First-principles data

With PBEsol, we obtain for rhombohedral SrCaF4 (space group R-3m, No. 166) a formation enthalpy of -3.95 eV/atom.
Calculations on HfTi2Ga3 (space group P-3m1) with PBEsol yield a formation enthalpy of -0.34 eV/atom.
Calculations on tetragonal PdNiCuSi (space group I-4m2, No. 119) with r2SCAN yield a formation enthalpy of -0.31 eV/atom.
Calculations on monoclinic NaLiAu2Pb2Te4 (space group P2, No. 3) with optB88-vdW yield a formation enthalpy of -0.50 eV/atom.
Calculations on KInH2 (space group Cmcm) with HSE06 yield a formation enthalpy of -0.17 eV/atom.
With revTPSS, we obtain for trigonal ZrMoN (space group P31m, No. 157) (remark: doubtful: it includes the strain energy of another functional's geometry) a formation enthalpy of -0.88 eV/atom.
Calculations on NbV2C2 (space group R-3m) with SG4 yield a formation enthalpy of -0.57 eV/atom.
Calculations on tetragonal Sc2SbSe (space group P4/mmm, No. 123) with HSE06 yield a formation enthalpy of -1.43 eV/atom.
With AM05, we obtain for orthorhombic AuSi2P3 (space group Imm2, No. 44) (remark: doubtful: it includes the strain energy of another functional's geometry) a formation enthalpy of -0.16 eV/atom.
Calculations on tetragonal Hf3LiAl2 (space group P4/mmm, No. 123) with vdW-DF3-opt1 yield a formation enthalpy of -0.12 eV/atom.
Calculations on triclinic LaNiO4 (space group P-1, No. 2) with PBEsol yield a formation enthalpy of -1.73 eV/atom.
Calculations on monoclinic MgHgTeSe (space group Cm, No. 8) with HSE06 yield a formation enthalpy of -0.76 eV/atom.
With r2SCAN, we obtain for zircon-type ScPO4 (space group I4_1/amd, No. 141) a formation enthalpy of -3.17 eV/atom.
With LDA, we obtain for triclinic Na2ScInI4Br2 (space group P-1, No. 2) a formation enthalpy of -1.52 eV/atom.
With PBEsol, we obtain for hexagonal CaAuAs (space group P6_3mc, No. 186) a formation enthalpy of -0.89 eV/atom.
With r2SCAN, we obtain for tetragonal Li2GaF5 (space group P4/mmm, No. 123) a formation enthalpy of -2.72 eV/atom.
Calculations on cubic NiGe2 (space group Fm-3m, No. 225) with SevenNet-0 (machine-learned potential) yield a formation enthalpy of -0.22 eV/atom.
Calculations on CdZnTe2 (space group I-42d) with TM yield a formation enthalpy of -0.34 eV/atom.
With r2SCAN, we obtain for tetragonal LiAuF4 (space group I4/mcm, No. 140) a formation enthalpy of -1.87 eV/atom.
Calculations on rhombohedral CsNa2Sb (space group R-3m, No. 166) with HSE06 yield a formation enthalpy of -0.47 eV/atom.
With r2SCAN, we obtain for cubic Hf3InN (space group Pm-3m, No. 221) a formation enthalpy of -0.80 eV/atom.
With r2SCAN, we obtain for T2-MgAl2C2 (space group P-3m1) a formation enthalpy of -0.25 eV/atom.
Calculations on VNi6Sn (space group P4/mmm) with PET-OMat-S (machine-learned potential) yield a formation enthalpy of -0.21 eV/atom.
With PBEsol, we obtain for Au3NbSe2Te2 (space group Cmm2) a formation enthalpy of -0.27 eV/atom.